crystal & symmetry & system & method & result \\
\hline
TaIr & P4/mmm & start: r²SCAN & G₀W₀@r²SCAN & hot-electron lifetime at 2 eV (G0W0) 8.3 fs; hot-electron inelastic mean free path at 2 eV calculated with G0W0 3.5 nm; inelastic lifetime τ of 2 eV holes in the G0W0 approximation 8.6 fs; hot-hole inelastic mean free path λh at 2 eV from one-shot GW 4.4 nm; hot-electron inelastic mean free path at 5 eV calculated with G0W0 1.1 nm \\
K3LiMg2Ge2O8 & Pca21, No. 29 & temperature: 300 & r²SCAN+rVV10 & fractional four-phonon contribution to the inverse lifetime of heat-carrying phonons at 300 K from Boltzmann transport theory at the r2SCAN level 23.0 %; mean free path above which phonons carry half of the heat at 300 K (Boltzmann transport, r²SCAN) 20.3 nm \\